Calculated properties

trigonal BaTiTeO₆ [P312] | r2SCAN meta-GGA | average Ba Bader charge 1.72 e | average Ti Bader charge 2.35 e | average Te Bader charge 3.42 e | average O Bader charge -1.25 e